First-principles data

| compound | symmetry | case | method | result |
|---|---|---|---|---|
| monoclinic InGaAl2Se6 | Pm | [001], [010] shear strain component = +4.5% | GW (G0W0 from PBEsol) | calculated smallest direct gap 1.839 eV |
| CdMg3S2Te2 | Cmm2 | - | r2SCAN | formation energy -1.1 eV/atom |